formula, space group, theory, conduction-band mass along the layers [m_e], me* (DOS) [m_e], CB effective density of states at 300 K [cm⁻³], energy separation between the two lowest conduction bands [eV], hole mass [m_e], in-plane hole mass [m_e]
TlRhO₂, #11, r2SCAN+rVV10, 0.25, 0.88, 2.1e+19, 0.00, 5.9, 5.1